Computed values

HSE06+D3(BJ) run on MoW3S4Se4 (P1) finished: mean atomic volume = 17.8 Å3/atom
PBEsol run on CrB-type scandium monosilicide finished: mean atomic volume = 17.6 Å3/atom